Crystal & Space group & Case & Method & Remark & Result & experimental value \\
\hline
HfVN2 & Pmmn & (001) surface, 5.1 Å film & DFT (PBE) & - & surface energy σ 2.3 J/m2 & - \\
SrBiO2I & Cmcm & (100) surface, 8.8 Å film & DFT (PBE) & - & CBM depth below vacuum 4.5 eV & - \\
InAl2N3 & P3m1 & - & DFT (PBEsol) & - & unit cell dimension a 3.244 angstrom; length of lattice vector c 15.88 angstrom & - \\
V2MoRu & Fm-3m & neutral Mo vacancy, 32-atom cell, from the pure elements & DFT (LDA) & doubtful: it includes the strain energy of another functional's geometry & formation energy 2.8 eV & - \\
D019 Mg0.25Cd0.75 & - & Ag atom occupying a Cd lattice site, 1 in 18 & PET-OMat-S (machine-learned potential) & - & substitution energy -0.2 eV & - \\
Ga8Te3Se3S2 & P3m1 & neutral Se vacancy (site 2 of 3), 48-atom cell & PBE+D3(BJ) & - & average nearest-neighbor outward relaxation at the defect site -0.326 angstrom; displacement d_max of the most displaced host atom 0.326 angstrom & - \\
α-quartz silica & - & (0001) surface, 9.1 Å film & HSE06@PBE & - & VBM depth below vacuum 9.8 eV & SiO2 (amorphous): ionisation energy = 9.4 eV \\
TiWRh2 & P4/mmm & (110) surface, 7.9 Å film & DFT (r2SCAN) & - & electronic DOS in a window of about ±0.2 eV centered on the Fermi energy 0.847 states/eV per atom & - \\
Al2SnO5 & Cmcm & - & DFT (PBEsol) & - & mass density 4.751 g/cm^3; average nearest-neighbor distance 1.886 angstrom; unit cell dimension a 3.649 angstrom; b 9.619 angstrom; length of lattice vector c 10.06 angstrom; avg. distance from Sn to its 6 NNs 2.069 angstrom & - \\
In2NP & P3m1 & (11-20) surface, 5.8 Å film & LAK & - & CBM depth below vacuum 4.6 eV & - \\
ilmenite CdSnO3 & R-3 & (0001) surface, 15.0 Å film & MACE-MPA-0 (machine-learned potential) & - & surface energy σ 0.6 J/m2 & - \\
LiPtAl2 & Fm-3m & neutral Al antisite on the Pt site, 32-atom cell, from the pure elements & DFT (PBEsol) & doubtful & formation energy 3.4 eV & - \\
ordered ZnS0.2Se0.8 & I-4m2 & (100) surface, 5.9 Å film & DFT (PBEsol) & - & VBM depth below vacuum 5.7 eV & - \\
rock salt zinc oxide & - & (001) surface, 6.5 Å film & PBEsol+D3 & - & CBM depth below vacuum 3.7 eV & ZnO (phase not stated): electron affinity = 4.1 eV (from conduction band level relative to vacuum) \\
tetragonal scheelite KO4I & - & - & DFT (PBE) & - & unit cell dimension a 5.864 angstrom; length of lattice vector c 12.97 angstrom & a = 5.75, c = 12.63 Å (tetragonal) \\
Sn3S2Se4 & Cm & isolated sheet, 2 layers & DFT (LDA) & doubtful & CBM depth below vacuum 5.3 eV & - \\
TiCrH & Amm2 & (010) surface, 6.4 Å film & DFT (PBEsol) & doubtful: it includes the strain energy of another functional's geometry & surface energy σ 2.3 J/m2 & - \\
In6As5P & Cm & - & DFT (PBE) & - & avg. distance from In to its 4 NNs 2.663 angstrom & - \\
WMoAgAl5 & P4/mmm & - & DFT (LDA) & doubtful: the average over energy may be far from the value at the Fermi level itself, and can even change the other way & electronic DOS in a window of about ±0.4 eV centered on the Fermi energy 0.249 states/eV per atom & - \\
BiSbBr6 & C2 & sheet, 1 layer & PET-MAD-S 1.6+D3(BJ) (machine-learned potential) & - & cleaving energy 0.2 J/m2 & - \\
Ag5Pb2O6 & P-31m & - & LAK & - & electronic DOS in a window of about ±0.4 eV centered on the Fermi energy 0.103 states/eV per atom & - \\
Janus PtSSe & - & isolated sheet, 3 layers & PBE+D3(BJ) & - & cleaving energy 0.7 J/m2 & - \\
hcp Re & P63/mmc & (11-20) surface, 12.4 Å film & DFT (PBE) & doubtful: it includes the strain energy of another functional's geometry & surface energy σ 3.3 J/m2 & - \\
CdMnSeTe & R3m & (11-20) surface, 8.7 Å film & DFT (PBEsol) & not the ground state & average nearest-neighbor distance 2.561 angstrom; height difference between the highest and lowest nuclei in the film 7.489 angstrom; shortest nearest-neighbor distance 2.464 angstrom & - \\
YCuAs2 & P4/nmm & Si substituting for As (8-fold site), 1 in 16 & DFT (PBEsol) & - & electronic DOS in a window of about ±0.4 eV centered on the Fermi energy 0.213 states/eV per atom & - \\
Ge3Bi3Sb2AsSe12 & - & sheet & r2SCAN+rVV10 & doubtful: it includes the strain energy of another functional's geometry & mixing enthalpy ΔH_mix with respect to GeBiSbSe4 and GeBiAsSe4 in the same 2D structure -4.032 meV per atom & - \\
Ba4TeS3 & Pm-3m & - & DFT (PBEsol) & - & directional harmonic mean hole mass ⟨1/mh*⟩⁻¹ 0.416 m₀; maximum zone-centre phonon frequency ω_max of the modelled cell 153.0 1/cm; E_mix (ref. BaS and BaTe, both Fm-3m) 74.66 meV per atom & - \\
Re2WO9 & P-3m1 & - & DFT (r2SCAN) & - & electronic DOS in a window of about ±0.4 eV centered on the Fermi energy 0.186 states/eV per atom & - \\
ScGaAl2O6 & R3 & neutral missing O atom (site 1 of 2), 40-atom cell & DFT (r2SCAN) & - & average nearest-neighbor outward relaxation at the defect site -0.050 angstrom; displacement d_max of the most displaced host atom 0.231 angstrom & - \\
VPtNi & Imm2 & - & MACE-MPA-0 (machine-learned potential) & - & bulk elastic modulus 247 GPa & - \\
ordered In0.2Al0.8Sb & R3m & - & PET-OMat-S (machine-learned potential) & - & elastic Debye temperature θD 250.1 K & - \\
Mg2CdZn3S6 & P3m1 & neutral missing S atom (site 6 of 6), 36-atom cell & DFT (PBE) & - & average nearest-neighbor outward relaxation at the defect site -0.046 angstrom; displacement d_max of the most displaced host atom 0.752 angstrom & - \\